Relaxed structures from a DFT study of Si substituting for Rh at the Σ3 (111)[1-10] symmetric tilt grain boundary in CsCl-type RhAl

They can include metastable forms and reference structures, such as a clean host or a free molecule. Learned potentials proposed many of the starting structures, and made any amorphous part.

A slab (Al56Rh55Si), relaxed in r2SCAN with the first 20 atoms held:
112
Lattice="8.4246 0 0 4.2123 7.2959 0 0 0 36.31" pbc="T T F"
Rh 4.208 2.438 16.63
Rh 8.42 2.438 16.63
Rh 6.314 6.086 16.63
Rh 10.526 6.086 16.63
Al 4.208 0.006 17.323
Al 8.421 0.006 17.323
Al 6.314 3.654 17.323
Al 10.527 3.654 17.323
Rh 2.102 1.222 18.542
Rh 6.314 1.222 18.542
Rh 4.208 4.87 18.542
Rh 8.42 4.87 18.542
Al 4.208 0.006 19.759
Al 8.421 0.006 19.759
Al 6.314 3.654 19.759
Al 10.527 3.654 19.759
Rh 4.208 2.438 20.448
Rh 8.42 2.438 20.448
Rh 6.314 6.086 20.448
Rh 10.526 6.086 20.448
Si 2.102 1.218 5.831
Rh 4.074 2.357 6.447
Rh 8.554 2.358 6.447
Rh 6.314 6.237 6.447
Rh 10.527 6.082 6.482
Al 6.314 3.651 7.077
Al 10.526 3.727 7.125
Al 8.486 7.26 7.125
Al 12.567 7.26 7.125
Rh 6.314 1.267 8.049
Rh 4.251 4.843 8.048
Rh 8.378 4.843 8.048
Rh 2.102 1.218 8.186
Al 4.224 2.444 8.896
Al 8.404 2.444 8.896
Al 6.314 6.065 8.897
Al 10.526 6.083 8.866
Rh 4.201 0.009 9.784
Rh 8.428 0.009 9.784
Rh 10.526 3.643 9.783
Rh 6.314 3.652 9.801
Al 6.314 1.218 10.576
Al 4.207 4.869 10.575
Al 8.421 4.869 10.575
Al 2.102 1.219 10.684
Rh 4.211 2.44 11.501
Rh 8.417 2.44 11.501
Rh 6.314 6.08 11.501
Rh 10.526 6.084 11.477
Al 4.213 0.002 12.319
Al 8.416 0.002 12.319
Al 6.314 3.652 12.322
Al 10.526 3.658 12.319
Rh 2.102 1.222 13.218
Rh 6.314 1.218 13.194
Rh 4.205 4.871 13.194
Rh 8.423 4.871 13.194
Al 4.21 2.438 14.078
Al 8.418 2.438 14.078
Al 6.314 6.083 14.078
Al 10.526 6.085 14.072
Rh 4.209 0.005 14.877
Rh 8.419 0.005 14.877
Rh 6.314 3.654 14.875
Rh 10.526 3.654 14.877
Al 2.102 1.222 15.846
Al 6.314 1.22 15.835
Al 4.206 4.87 15.835
Al 8.422 4.87 15.835
Al 2.102 1.222 21.246
Al 6.314 1.224 21.238
Al 4.21 4.869 21.238
Al 8.418 4.869 21.238
Rh 4.206 0.006 22.21
Rh 8.422 0.006 22.21
Rh 6.314 3.653 22.205
Rh 10.526 3.651 22.21
Al 4.206 2.435 23.008
Al 8.422 2.435 23.008
Al 6.314 6.086 23.008
Al 10.526 6.085 22.97
Rh 2.102 1.221 23.898
Rh 6.314 1.228 23.884
Rh 4.215 4.863 23.883
Rh 8.413 4.863 23.883
Al 0.005 0.008 24.762
Al 4.198 0.008 24.762
Al 10.526 3.642 24.762
Al 6.314 3.651 24.751
Rh 10.526 6.084 25.52
Rh 4.196 2.428 25.612
Rh 8.431 2.428 25.612
Rh 6.314 6.095 25.61
Al 6.314 1.226 26.46
Al 4.213 4.862 26.459
Al 8.414 4.862 26.459
Al 2.102 1.219 26.562
Rh 0.017 0.014 27.321
Rh 4.186 0.014 27.321
Rh 2.102 3.625 27.319
Rh 6.314 3.65 27.272
Al 10.526 6.08 27.969
Al 4.177 2.417 28.256
Al 8.45 2.417 28.257
Al 6.314 6.113 28.253
Rh 6.314 1.248 28.99
Rh 4.233 4.851 28.991
Rh 8.395 4.851 28.991
Al 6.314 3.646 29.799
Al 10.526 4.177 29.874
Al 8.879 7.033 29.873
Al 12.173 7.033 29.873
